Computed values

Within DFT-PBEsol, Au3Cu4 (space group Imm2, No. 44) (-2% isotropic strain within the (001) plane) is found to have a cell volume per atom of 14 A^3/atom.
rock-salt NaF (space group Fm-3m) was studied in PBE+D4, where its formation energy from the elements equals -2.7 eV per atom. Measurements on it find a formation enthalpy of -569 kJ/mol (standard enthalpy).